Y₁₅RuO₂₄ (R3̄)
functional: r2SCAN+rVV10
largest local magnetic moment (spin contribution): 0.861 μ_B

CaPS₃, Se replacing P in a sheet, 1/6 substitution
functional: GGA-PBEsol
remark: doubtful: the cell's symmetry or starting geometry may have kept it from a lower structure
largest local magnetic moment (spin contribution): 0.132 μ_B